Simulation summary

At the vdW-DF2 level, rhombohedral Ba2BiTaO6 shows an electron band mass of 0.49 mₑ. At the PBEsol level, Sn2HfTiO6 (Amm2, #38) (+2.4% strain applied along the [001] axis) shows an electron band mass of 0.99 mₑ. According to SCAN, NaNbN2 (R-3m, #166) has an electron band mass of 0.59 mₑ. According to PBE, MnHfO3 (R3c, #161) (ε_biax = -0.75% in the (0001) plane) (remark: doubtful) has an electron band mass of 2.03 mₑ. According to PBEsol, Ag3Cu5O4 (Cm, #8) (uniaxially strained by +1.6% along [001], zero transverse strain) (remark: doubtful: the gap is so narrow that the bands may be inverted) has an electron band mass of 0.80 mₑ. At the PBEsol level, Ga3AlP2Sb2 (Pmm2) (remark: doubtful: the gap is so narrow that the bands may be inverted) shows an electron band mass of 0.05 mₑ. According to GLLB-SC, zinc-blende CdS (F-43m, #216) (ε_biax = +0.75% in the (110) plane) has an electron band mass of 0.17 mₑ. Experimentally, unstrained CdS (P63mc) has an electron mass of 0.2 m_e (300 K). According to PBE, SrPbHf2O6 (Pmm2, #25) (constrained to the BaPbHf2O6 lattice) (remark: doubtful) has an electron band mass of 1.08 mₑ. According to r2SCAN, MoSeTe (P-6m2, #187) has an electron band mass of 0.70 mₑ. At the r²SCAN+D3(BJ)-ATM level, InGa3TeSe3 (P3m1, #156) (sheared by +3.6% between the [1-100] and [11-20] axes) shows an electron band mass of 0.14 mₑ. According to PBE, K3AgCr2O8 (P-3m1, #164) (sheared by +2.25% between the [0001] and [1-100] axes) (remark: doubtful: the cell may not be fully relaxed) has an electron band mass of 2.86 mₑ. At the PBEsol level, Sn2HfZrO6 (Fm-3m) shows an electron band mass of 0.24 mₑ. According to r²SCAN+D3(BJ)-ATM, Mo4Se4TeS3 (Cm, #8) (remark: doubtful) has an electron band mass of 0.58 mₑ. According to vdW-DF-cx, Cd2TeSe (Cm) (+3% uniaxial strain along [010], other dimensions held) has an electron band mass of 0.06 mₑ. According to PBE, GeSi2O6 (C2) has an electron band mass of 0.53 mₑ. According to r2SCAN, Al4PSbAs2 (I-4, #82) (ε_biax = +1.6% in the (110) plane) has an electron band mass of 0.29 mₑ.